Simulation summary

Ni2PO5 in Fddd, neutral Ni vacancy, 32-atom cell
functional: DFT (PBEsol)
density of electronic states g(E) within roughly 0.4 eV on either side of the Fermi level: 0.376 states/eV per atom
M<sub>tot</sub> per cell: 0.039 μ_B
highest spin moment of any atom: 1.364 μ_B

hexagonal NiNbP<sub>2</sub> in P6<sub>3</sub>/mmc, #194, Ta<sub>Nb</sub>, 1 in 8
functional: DFT-LDA
density of electronic states g(E) within roughly 0.4 eV on either side of the Fermi level: 0.388 states/eV per atom